formula & space group & system & method & remark & formation energy [eV/atom] \\
\hline
Co4AgAl5 & P4/mmm & - & PET-OMat-S (machine-learned potential) & - & -0.50 \\
FePdSb$_{4}$ & P2$_{1}$/c, No. 14 & - & HSE06 & doubtful: it includes the strain energy of another functional's geometry & 0.02 \\
Sc$_{2}$HfZr$_{5}$N$_{8}$ & I4/mmm, No. 139 & - & rev-vdW-DF2 & doubtful: it includes the strain energy of another functional's geometry & -2.04 \\
ZrSe$_{5}$ & Cmcm, No. 63 & - & rVV10 & - & -0.65 \\
CaC$_{12}$ & P6/mmm, No. 191 & nanosheet, 1L nanosheet & r2SCAN+D3(BJ) & - & -0.07 \\
Au$_{8}$SiGeO$_{8}$ & P$\bar{4}$, No. 81 & - & r²SCAN & doubtful: two programs disagree under PBEsol & -0.68 \\
ZrTi$_{2}$GeO$_{8}$ & Cmm2, No. 35 & - & LDA & doubtful: it includes the strain energy of another functional's geometry & -3.07 \\
Nb3ReSe8 & No. 8 & - & r2SCAN+rVV10 & doubtful: it includes the strain energy of another functional's geometry & -0.87 \\